1. amorphous Sb36Ge21Se43: r2SCAN with HSE06's shift (remark: a learned potential made the glass; this method failed a lab check: Tauc gap, between like materials) calculated Tauc band gap 0.693 eV